Within transition-state theory on ωB97M-V//r2SCAN+rVV10, the reaction O-H* + MoOF4 → O-MoOF3* + HF at a full inhibitor layer of acetic acid (bound by AcOH + OH* → C2H3O2* + H2O; 3.4 per nm²), less one molecule per cell, on OH-terminated amorphous SiO2 (4.1 OH nm⁻²) (1.45 nm² cell, gas at 10 Pa) (remark: not checked against measurements; one patch of a glass that a learned potential made; the slab has a lower form; with estimated vibrations) is found to have a common logarithm of the forward reaction rate coefficient (per second, from the adsorbed state) at 400 °C of 4.1.
N2H4* → NH2NH* + H* on Mo(110) already carrying 7.1 × 10¹⁴ NH/cm² (1.12 nm² cell) was studied in harmonic transition-state theory on r2SCAN+rVV10//rev-vdW-DF2 (remark: the same calculation in rev-vdW-DF2 missed its lab check on clean surfaces' barriers; the layer has a lower arrangement that the search missed; the layer rearranges into a higher form than its reference, and a lower one may exist; the search may have missed a lower arrangement of the layer), where its log10(k_f/s⁻¹) at 200 °C equals 8.4, its log10(k_f/s⁻¹) at 300 °C equals 9.2 and its log10(k_f/s⁻¹) at 400 °C equals 9.8.
Within transition-state theory on optB88-vdW//r2SCAN+rVV10, the reaction Hf(NMe2)4 → HfC8H24N4(H)* (in which the surface's O-H bond parts, with what it took from the surface in brackets; Hf(NMe2)4 = tetrakis(dimethylamido)hafnium) at a full inhibitor layer of hexamethyldisilazane (bound by SiMe3(NHSiMe3) + H* → SiC3H9* + SiC3H11N; 2.5 per nm²) on OH-terminated amorphous HfO2 (6.7 OH nm⁻²) (1.19 nm² cell, gas at 10 Pa) (remark: not checked against measurements; a product has no bond to the surface, and might desorb; one patch of a glass that a learned potential made; the product can fall back, so it assumes a further step that takes 1 s; with estimated vibrations) is found to have a log10 of the site-normalised net rate (s⁻¹) at 150 °C, parallel reactions not considered of -10.8, a log10 of the site-normalised net rate (s⁻¹) at 250 °C, parallel reactions not considered of -12.7 and a log10 of the site-normalised net rate (s⁻¹) at 350 °C, parallel reactions not considered of -14.0.
Within DFT-HSE06, a complex of tungsten incorporated on the indium sublattice and a vacant zinc site in IGZO (InGaZnO4) (#10) (with its cations ordered, in its lowest form at each charge) (remark: not checked against measurements) is found to have a (2+/+) charge transition level above the VBM of 0.42 eV, a pressure coefficient of ε(+2/+1) − E_V of -26 meV/GPa and a pressure derivative of the (+2/+1) level depth below the conduction-band minimum of 49 meV/GPa.
Within DLPNO-CCSD(T)/CBS//B3LYP-D4 plus ωB97M-V/SMD solvation, F⁻-induced Si–N bond scission in Si(NHSiH3)2F-NHSiH3 (a cluster representing silicon nitride) in water (3 further explicit waters, etchant at 1 mol/L, associative path) (remark: this method missed its lab check) is found to have a Gibbs energy ΔG at 25 °C of the third intermediate (an adduct) referenced to infinitely separated reactants of 57.9 kJ/mol, a ΔG of adduct intermediate IM4 with respect to the separate reactants at 25 °C of 53.4 kJ/mol, a ΔG(TS4) vs. separated reactants (Si–N cleavage, 25 °C) of 54.2 kJ/mol and a G_rel of the product complex (25 °C, reference: infinitely separated reactants) of -17.0 kJ/mol.
gaseous MoOBr4⁺ (doublet, rearranged, cation of: tetrabromooxomolybdenum) was studied in ωB97X-D3(BJ), where its min. Hirshfeld spin on one Br atom equals 0.00 and its maximum Hirshfeld atomic spin population for Br equals 0.49.
the second transition state in the aqueous cleavage of the Si-Si bond of SiH(OH)-SiH2 in the ring SiH(OH)(SiH2)3 (a cluster model of amorphous silicon) by F⁻ (3 further explicit waters, etchant at 1 mol/L, associative path; at this point: Si-Si breaks) was studied in ωB97M-V/SMD//B3LYP-D4, where its WBI(Si–Si_leaving) equals 0.60, its q_IAO(central Si) equals 1.03 e and its IAO-derived partial atomic charge on the Si being displaced equals -0.11 e.
Within BEEF-vdW on rescaled rev-vdW-DF2 geometries, Ni in place of one Ir atom 2.3 Å below the Al/Ir-terminated IrAl(110) surface (remark: the same calculation in rev-vdW-DF2 missed its lab check on pure metals) is found to have an E_f(Ni_Ir) referenced to solid Ir and FM bulk Ni of 0.51 eV and an E_seg (vs. equivalent site 4.4 Å deep, negative when this site is preferred) of -0.25 eV.
gaseous Ta(CH2Ph)Cl4⁻ (doublet, anion of: (benzyl)tetrachlorotantalum) was studied in ωB97X-D3(BJ), where its Hirshfeld atomic charge of Ta equals 0.45 e, its Hirshfeld charge on the benzyl ligand equals -0.33 e, its minimum Hirshfeld charge on a single Cl atom equals -0.31 e, its most positive chlorine Hirshfeld atomic charge equals -0.22 e, its Ta Hirshfeld spin population equals 0.78 and its Hirshfeld spin population on the benzyl ligand equals 0.05.
the TaCl2⁺ + F dissociation pathway of isolated TaFCl2⁺ was studied in ωB97M-V//ωB97X-D3(BJ) (remark: not checked against measurements), where its ΔE_diss(0 K) equals 6.41 eV.
Within optB88-vdW//rev-vdW-DF2, CH3CC* dissociation to CH2CC* and H* on the Mo/N termination of β-Mo2N(001) (remark: not checked against measurements; the program warned about an electronic state) is found to have a surface reaction energy ΔE, each adsorbate in its own cell of -0.35 eV.
An ordered monolayer of the alkyne C12H5F17 (R-C≡CH → RCC* + ½ H2, R = 1H,1H,2H,2H-perfluorodecyl) on bare W(110) (3.54 molecules per nm², 1 per cell) was studied in r2SCAN+rVV10 on rev-vdW-DF2 geometries (remark: not checked against measurements), where its SAM formation energy per molecule vs the unfunctionalized surface and gas-phase precursor (negative if exothermic) equals -5.09 eV and its surface work function prior to functionalisation equals 5.01 eV.
the aqueous half-reaction [WO4]²⁻ + 2 H2O + H⁺ + e⁻ ⇌ [WO(OH)5]²⁻ was studied in PBE0-D3(BJ)/SMD//B3LYP-D4 with 12 explicit outer waters (remark: the method's mean absolute error on like measurements is 0.19 V), where its standard electrode potential relative to the standard hydrogen electrode (SHE) equals -1.17 V.
gaseous TiClBr (name: bromochlorotitanium) was studied in CCSD(T)//ωB97X-D3(BJ) (remark: not checked against measurements; a ground state's spin is unsure; the ion may have a lower form), where its adiabatic EA equals 1.23 eV and its anion vertical detachment energy equals 1.47 eV.
a single Al antisite atom on the Ta sublattice, 1.3 Å beneath the Al-terminated (110) surface of Al3Ta was studied in rev-vdW-DF2, where its vertical position of Al above the clean surface's outermost atoms equals -0.71 angstrom, its Al displacement from the ideal lattice site equals 0.55 angstrom, its interatomic distance between Al and the closest other Al equals 2.73 angstrom, its Al Bader charge equals 0.04 e and its Δr_max (host atoms) equals 0.21 angstrom.
diffusion of the Ni self-interstitial along the (111) twin boundary in MnP-type NiSi was studied in RPBE (remark: not checked against measurements), where its segregation energy relative to the same defect in bulk NiSi (negative = favourable) equals -1.07 eV.
the gas-phase DEA channel Ru(OH)3 + e⁻ → Ru(OH)2⁻ + OH was studied in r2SCAN-D4//ωB97X-D3(BJ) (remark: not checked against measurements), where its 0 K thermochemical limit for the reaction equals 1.74 eV.
Titanium diffusion via vacancies in tungsten semicarbide (W2C) (#162) (on W's site, paired with a vacancy of W, rich limits set by the pure elements or spontaneous vacancies, ignoring other compounds) was studied in RPBE on r2SCAN geometries (remark: the same calculation in r2SCAN missed its lab check; diffusion in real samples may be far faster), where its diffusion activation energy at the equilibrium vacancy concentration under W-rich conditions equals 4.37 eV and its diffusion activation energy at the equilibrium vacancy concentration under C-rich conditions equals 4.32 eV.
Vacancies created by randomly removing N atoms in ditungsten nitride (W2N) (#141) (6.2 per 100 lattice sites, or 19% of the N sites, atoms at rest, averaged over directions) was studied in LDA + Kubo-Greenwood on PBEsol geometries (remark: not checked against measurements), where its residual electrical resistivity equals 66.3 μΩ-cm and its residual electrical resistivity normalized by defect concentration equals 11 μΩ cm per % of sites.
An O atom (bonded to 2 In and 1 Ga at 1.85 to 2.12 Å) in amorphous multicomponent oxide with In, Ga and Zn cations in a mole ratio of 4:1:1 (defect-free, quenched sample 3) was studied in DFT-r2SCAN (remark: such values missed their lab check; a learned potential made the glass), where its ¹⁷O C_Q equals 5.28 MHz and its asymmetry parameter η of the electric field gradient tensor equals 0.21.
The reaction Ru(dmbd)(CO)3 → Ru(dmbd)(CO)2* + CO* (Ru(dmbd)(CO)3 = tricarbonyl(2,3-dimethylbutadiene)ruthenium) at a full inhibitor layer of acetylacetone (enol) (bound by Hacac → C5H7O2* + ½ H2; 2.7 per nm²), less one molecule per cell, on clean Cu(111) surface (1.48 nm² cell) was studied in r2SCAN+rVV10 (remark: not checked against measurements; the inhibitors move aside, over an unknown barrier), where its reaction energy before product desorption, relative to the separated reactants equals -1.44 eV.
Within LAK ΔSCF on r2SCAN geometries, a Zn atom (neighbours O at 1.94, 1.97, 2.03 and 2.15 Å; nearest metal Zn at 2.72 Å; 3.2 Å from the defect) at an O vacancy (charge +2; the missing O was bonded to 4 Zn; nearest metals Zn at 2.2 Å, Zn at 2.6 Å, Zn at 3.0 Å, Ga at 3.1 Å and Zn at 3.2 Å) in amorphous gallium-zinc oxide (1:2 Ga:Zn) (remark: not checked against measurements; a learned potential made the glass; without the cell's charged background, about 0.2 eV higher per unit of positive charge) is found to have a Zn 2p core-level binding energy shift relative to the Zn average in the defect-free film of 0.16 eV.
Within DFT-r2SCAN, wurtzite GaN with Sc on 8.33% of the cation sites ((0001) film at +2% biaxial strain, one quasi-random Ga44Sc4N48 cell, single domain) (remark: the same calculation in r2SCAN+rVV10 missed its lab check) is found to have a piezoelectric strain coefficient d33,f of a clamped thin film, normal to the film plane of 4.08 pm/V.
the gas-phase abstraction Ru(EtCp)(dmpd) + CH3 → Ru(CH3C(CH2)CHC(CH2)CH2)(EtCp) + CH4 (dmpd: 2,4-dimethylpentadienyl) was studied in transition-state theory with Eckart tunneling on ωB97M-V//ωB97X-D3(BJ) (remark: not checked against measurements), where its log10 rate constant (cm3 molecule-1 s-1, 100 °C, high-P limit) equals -18.6, its log10 rate constant (cm3 molecule-1 s-1, 200 °C, high-P limit) equals -17.7, its log10 rate constant (cm3 molecule-1 s-1, 300 °C, high-P limit) equals -16.9 and its log10 rate constant (cm3 molecule-1 s-1, 400 °C, high-P limit) equals -16.4.
V in place of Mo in free-standing 2H-MoS2 (monolayer) was studied in rev-vdW-DF2 (remark: not checked against measurements), where its zero-charge formation energy from bcc V and bcc Mo metals equals 0.31 eV.
A Ga atom (bonded to 4 O; 3.56 Å from the defect) at an O vacancy holding two H (charge +2; as one H on metal and a hydroxyl; the missing O was bonded to 1 In, 1 Ga and 2 Zn; nearest metals Ga at 1.7 Å, Zn at 2.1 Å, Zn at 2.3 Å, In at 2.8 Å and Ga at 3.5 Å) in amorphous In-Ga-Zn oxide (In:Ga:Zn = 1:3:2) was studied in LAK on r2SCAN geometries (remark: such values missed their lab check; a learned potential made the glass), where its ⁷¹Ga quadrupolar coupling constant C_Q equals 6.9 MHz.
the gas-phase reaction Ta(vinyl)F4 → TaHF4 + C2H2 was studied in ωB97M-V//PBE0-D3(BJ) (remark: not checked against measurements), where its reaction enthalpy ΔH_r at T = 298 K equals 192.3 kJ/mol, its Gibbs free energy of reaction at 298 K and 1 bar equals 150 kJ/mol, its Gibbs free energy of reaction at 500 K and 1 bar equals 120 kJ/mol and its Gibbs free energy of reaction at 700 K and 1 bar equals 90 kJ/mol.
H2 adsorbed on a full inhibitor layer of butanoic acid (bound by nPrCOOH + NH2* → C4H7O2* + NH3; 4.3 per nm²) on amorphous Si3N4 with 4.3 NH2 and 4.3 NH per 100 Å² of surface (1.16 nm² cell) was studied in transition-state theory on ωB97M-V//r2SCAN+rVV10 (remark: r2SCAN+rVV10 missed its lab check on layers' densities and losses; one patch of a glass that a learned potential made; the slab has a lower form), where its Arrhenius E_a for molecular desorption at 250 °C equals 0.00 eV, its log10[k_des,mol (s⁻¹)] at 150 °C equals 12.7, its log10[k_des,mol (s⁻¹)] at 250 °C equals 12.7, its log10[k_des,mol (s⁻¹)] at 350 °C equals 12.7 and its log10[k_des,mol (s⁻¹)] at 450 °C equals 12.7.
Within RPBE//r2SCAN+rVV10, the etch step (*Si)GeBr3 + HF(g) → *SiH + GeBr3F(g) (HF breaking the last Ge-Si back bond) on Si(111) with one H on each top Si atom (1.15 nm² cell) (remark: r2SCAN+rVV10 missed its lab check on barriers; a lower path may exist) is found to have an activation barrier relative to the adsorbed state of 2.31 eV, an E_TS − E_separated reactants of 2.26 eV and a reverse activation barrier relative to the adsorbed products of 2.42 eV.
Within DFT-PBEsol, the perovskite polymorph of CdSnO3 (stress-free, space group Pnma, pseudocubic axes a ≤ b ≤ c) (remark: the same calculation in r2SCAN+rVV10 missed its lab check) is found to have a frequency of the soft mode polarized along a of 84 1/cm, a frequency of the soft mode polarized along b of 84 1/cm and a frequency of the c-polarised soft phonon of 38 1/cm.
An inhibitor layer of (dimethylamino)trimethylsilane (bound by SiMe3(NMe2) + H* → SiC3H9* + C2H7N) on model native oxide of Mo: a-MoO3, 4.1 OH nm⁻² (1.46 nm² cell) was studied in ωB97M-V//r2SCAN+rVV10 (remark: r2SCAN+rVV10 missed its lab check on layers' densities and losses; one patch of a glass that a learned potential made), where its coverage-dependent reaction energy per added molecule (0 to 0.7 molecules per nm²) equals -1.03 eV, its coverage-dependent reaction energy per added molecule (0.7 to 1.4 molecules per nm²) equals -0.98 eV, its coverage-dependent reaction energy per added molecule (1.4 to 2 molecules per nm²) equals -0.89 eV, its coverage-dependent reaction energy per added molecule (2 to 2.7 molecules per nm²) equals -0.49 eV and its coverage-dependent reaction energy per added molecule (2.7 to 3.4 molecules per nm²) equals -0.59 eV.
Within ωB97M-V//ωB97X-D3(BJ), the gas-phase dissociative ionization e⁻ + ZnEt(NEtMe) → Zn(NEtMe) + C2H5⁺ + 2 e⁻ (remark: not checked against measurements) is found to have a 0 K thermochemical limit for the reaction of 11.01 eV.